Computed values

Compound  Space group  System  Method  Result
Zr2SSe2Te  P3m1, #156  Bi-on-Te substitution (BiTe) (site 2 of 2), 1 in 8  DFT-LDA  density of states within about 0.4 eV of the Fermi energy 0.511 states/eV per atom
Na2O6IBr  P2_1, #4  -  GGA-PBE  direction-averaged hole mass m_h (harmonic mean) 2.495 m₀
In3Ga2AlN6  Cm  neutral Ga vacancy (site 1 of 2), 36-atom cell, from the pure elements  MACE-MPA-0 (machine-learned potential)  ΔE_f 6.21 eV
HgCdTe2 (11-20) surface  P3m1, #156  4.6 Å film  GGA-PBEsol  theoretical minimum direct band gap 1.948 eV